Simulation summary

transition-state theory on rev-vdW-DF2//r2SCAN+rVV10 run on Ge(111) surface with each topmost Ge atom bonded to one H atom, etch step (*Ge)GeH3 + H2O(g) → *GeH + GeH3(OH)(g) (H2O breaking the last Ge-Ge back bond), 1.25 nm² cell (remark: r2SCAN+rVV10 missed its lab check on barriers) finished: log10 reaction rate (s⁻¹ per free site, from gas, 1 Torr, 25 °C) = -21.3, log10 reaction rate (s⁻¹ per free site, from gas, 1 Torr, 250 °C) = -11.5, log10 reaction rate (s⁻¹ per free site, from gas, 1 Torr, 600 °C) = -6.1
transition-state theory on RPBE//r2SCAN+rVV10 run on otherwise H-covered Si(001)-2×1, reaction Si3H8(g) → Si3H7* + H* (dissociative adsorption) at neighbouring atoms of two dimers in one row (bare Si and bare Si), 2.36 nm² cell (remark: r2SCAN+rVV10 missed its lab check on barriers) finished: base-10 logarithm of the per-site rate (s⁻¹, per free site) of barrier crossing from the gas at 1 Torr and 400 °C = -1.6, base-10 logarithm of the per-site rate (s⁻¹, per free site) of barrier crossing from the gas at 1 Torr and 600 °C = -1.1, base-10 logarithm of the per-site rate (s⁻¹, per free site) of barrier crossing from the gas at 1 Torr and 800 °C = -0.8, base-10 logarithm of the per-site rate (s⁻¹, per free site) of barrier crossing from the gas at 1 Torr and 1000 °C = -0.6
transition-state theory on HSE06-D3(BJ)//r2SCAN+rVV10 run on bare (010) surface of β-Ga2O3, etch step CH3F(g) → CH3 (on 1 O) + F (on 2 Ga), with the surface's Ga-O parted (CH3F breaking its C-F bond), 1.37 nm² cell (remark: not checked against measurements; the surface is metastable, as it has a lower form) finished: log10 reaction rate (s⁻¹ per free site, from gas, 1 Torr, 250 °C) = -7.3, log10 reaction rate (s⁻¹ per free site, from gas, 1 Torr, 600 °C) = -3.4, log base 10 of the per-second reaction rate constant of the adsorbed species at 25 °C = -15.0, log base 10 of the per-second reaction rate constant of the adsorbed species at 250 °C = -3.5, log base 10 of the per-second reaction rate constant of the adsorbed species at 600 °C = 2.7
transition-state theory on RPBE//r2SCAN+rVV10 run on α-cristobalite SiO2(101) surface with a single-silanol density of 4.9 nm⁻², reaction O-Mn(iPr-amd)* + N2H4 → O-Mn(NHNH2)* + HiPr-amd (co-reactant's ligand exchange; following O-H* + Mn(iPr-amd)2 → O-Mn(iPr-amd)* + HiPr-amd; the grafted Mn is bonded to one O and one OH of the surface; iPr-amd = N,N'-diisopropylacetamidinato), 1.63 nm² cell (remark: r2SCAN+rVV10 missed its lab check on barriers; a barrierless path may exist; a lower path may exist; the products lie above the transition state) finished: base-10 logarithm of the per-site rate (s⁻¹, per free site) of barrier crossing from the gas at 1 Torr and 200 °C = 2.4, base-10 logarithm of the per-site rate (s⁻¹, per free site) of barrier crossing from the gas at 1 Torr and 300 °C = 2.1, base-10 logarithm of the per-site rate (s⁻¹, per free site) of barrier crossing from the gas at 1 Torr and 400 °C = 1.9, log10[k(100 °C)/s⁻¹], starting from the adsorbed state = 8.6, log10[k(200 °C)/s⁻¹], starting from the adsorbed state = 9.5, log10[k(300 °C)/s⁻¹], starting from the adsorbed state = 10.0
transition-state theory on rev-vdW-DF2//r2SCAN+rVV10 run on hydroxylated α-Al2O3(0001), with 15.3 bridging OH per nm², reaction O-H* + AsCl3 → O-AsCl2* + HCl (first ligand exchange), 1.37 nm² cell (remark: r2SCAN+rVV10 missed its lab check on barriers) finished: log10 reaction rate (s⁻¹ per free site, from the gas, 1 Torr, 300 °C) = 4.0, log10 reaction rate (s⁻¹ per free site, from the gas, 1 Torr, 400 °C) = 3.5, base-10 log of the elementary-step rate constant, in s⁻¹, from the adsorbed initial state at 100 °C = 7.5, base-10 log of the elementary-step rate constant, in s⁻¹, from the adsorbed initial state at 200 °C = 8.5, base-10 log of the elementary-step rate constant, in s⁻¹, from the adsorbed initial state at 300 °C = 9.1, base-10 log of the elementary-step rate constant, in s⁻¹, from the adsorbed initial state at 400 °C = 9.5
transition-state theory on RPBE//r2SCAN+rVV10 run on hydroxylated monoclinic HfO2 (-111) with terminal and bridging OH densities of 2.3 and 2.3 nm⁻² respectively, reaction O-H* + Ge2H6 → O-GeH3* + GeH4 (first ligand exchange; GeH3 = germyl), 1.31 nm² cell (remark: r2SCAN+rVV10 missed its lab check on barriers) finished: log10 reaction rate (s⁻¹ per free site, from the gas, 1 Torr, 100 °C) = -21.2, log10 reaction rate (s⁻¹ per free site, from the gas, 1 Torr, 200 °C) = -16.7, log10 reaction rate (s⁻¹ per free site, from the gas, 1 Torr, 300 °C) = -13.7, log10 reaction rate (s⁻¹ per free site, from the gas, 1 Torr, 400 °C) = -11.5
transition-state theory on RPBE//r2SCAN+rVV10 run on bare InAs(001)-β2(2×4), reaction Si2H6(g) → SiH3* + SiH3* (dissociative adsorption; SiH3 goes to the In atom and SiH3 to the As atom) at a threefold atom at the trench's edge and the dimer atom that it bears (bare In and bare As), 2.96 nm² cell (remark: r2SCAN+rVV10 missed its lab check on barriers) finished: base-10 logarithm of the per-site rate (s⁻¹, per free site) of barrier crossing from the gas at 1 Torr and 400 °C = -10.7, base-10 logarithm of the per-site rate (s⁻¹, per free site) of barrier crossing from the gas at 1 Torr and 550 °C = -8.4, base-10 logarithm of the per-site rate (s⁻¹, per free site) of barrier crossing from the gas at 1 Torr and 700 °C = -6.8
transition-state theory on RPBE//r2SCAN+rVV10 run on β-Si3N4(0001) terminated with 6.0 NH2 and 6.0 NH groups per nm², reaction N-SiI3* + NH3 → N-SiI2(NH2)* + HI (co-reactant's ligand exchange; following N-H* + SiI4 → N-SiI3* + HI; the grafted Si is bonded to one NH of the surface), 1.50 nm² cell (remark: r2SCAN+rVV10 missed its lab check on barriers) finished: log10 reaction rate (s⁻¹ per free site, from the gas, 1 Torr, 100 °C) = -8.7, log10 reaction rate (s⁻¹ per free site, from the gas, 1 Torr, 200 °C) = -6.6, log10 reaction rate (s⁻¹ per free site, from the gas, 1 Torr, 300 °C) = -5.2, log10 reaction rate (s⁻¹ per free site, from the gas, 1 Torr, 400 °C) = -4.3
transition-state theory on r2SCAN+rVV10 run on fluorinated bixbyite Y2O3(111), with 3.1 F per nm², ligand transfer F* + SiHCl(CH3)2 → Cl* + SiHF(CH3)2, which hands Cl to a top Y atom (originally bonded to 3 O and 3 F), 1.94 nm² cell (remark: this method missed its lab check on barriers) finished: log10 of the rate per empty site in s⁻¹ for gas-phase reactant at 1 Torr crossing the barrier at 150 °C = -4.6, log10 of the rate per empty site in s⁻¹ for gas-phase reactant at 1 Torr crossing the barrier at 250 °C = -3.6, log10 of the rate per empty site in s⁻¹ for gas-phase reactant at 1 Torr crossing the barrier at 350 °C = -2.9
transition-state theory on rev-vdW-DF2//r2SCAN+rVV10 run on otherwise H-covered GaN(0001), reaction H2O(g) + CH3* → OH* + CH4(g) (exchange with a surface group; the molecule's H atom bonds to the surface group's C atom, and the rest of the molecule stays on the surface) at a surface Ga atom, H on three top atoms in four, a neighbouring Ga bears H, 1.05 nm² cell (remark: not checked against measurements) finished: base-10 logarithm of the per-site rate (s⁻¹, per free site) of barrier crossing from the gas at 1 Torr and 700 °C = 4.0, base-10 logarithm of the per-site rate (s⁻¹, per free site) of barrier crossing from the gas at 1 Torr and 900 °C = 3.7, base-10 logarithm of the per-site rate (s⁻¹, per free site) of barrier crossing from the gas at 1 Torr and 1100 °C = 3.6, log10[k(700 °C)/s⁻¹], starting from the adsorbed state = 9.2, log10[k(900 °C)/s⁻¹], starting from the adsorbed state = 9.8, log10[k(1100 °C)/s⁻¹], starting from the adsorbed state = 10.2
transition-state theory on rev-vdW-DF2//r2SCAN+rVV10 run on bare InP(111)A-(2×2), reaction H2O(g) → OH* + H* (dissociative adsorption; OH goes to the In atom and H to the P atom) at two bonded surface atoms (bare In and bare P), 1.80 nm² cell (remark: r2SCAN+rVV10 missed its lab check on barriers) finished: base-10 logarithm of the per-site rate (s⁻¹, per free site) of barrier crossing from the gas at 1 Torr and 400 °C = -1.5, base-10 logarithm of the per-site rate (s⁻¹, per free site) of barrier crossing from the gas at 1 Torr and 550 °C = -0.7, base-10 logarithm of the per-site rate (s⁻¹, per free site) of barrier crossing from the gas at 1 Torr and 700 °C = -0.1, log10[k(400 °C)/s⁻¹], starting from the adsorbed state = 5.3, log10[k(550 °C)/s⁻¹], starting from the adsorbed state = 6.6, log10[k(700 °C)/s⁻¹], starting from the adsorbed state = 7.5
transition-state theory on rev-vdW-DF2//r2SCAN+rVV10 run on Cl-terminated Si0.5Ge0.5(100)-(2×1) with one Cl per dimer atom, etch step (*Ge)(*Si)SiCl2 + HCl(g) → (*Ge)SiCl3 + *SiH (HCl breaking the Si-Si back bond; once the site has reacted with 1 HCl), 1.22 nm² cell (remark: r2SCAN+rVV10 missed its lab check on barriers; includes the strain of a crowded layer; one random arrangement of the alloy; other bonds change too) finished: log10 reaction rate (s⁻¹ per free site, from gas, 1 Torr, 25 °C) = -18.9, log10 reaction rate (s⁻¹ per free site, from gas, 1 Torr, 250 °C) = -9.7, log10 reaction rate (s⁻¹ per free site, from gas, 1 Torr, 600 °C) = -4.7, log base 10 of the per-second reaction rate constant of the adsorbed species at 25 °C = -12.8, log base 10 of the per-second reaction rate constant of the adsorbed species at 250 °C = -2.7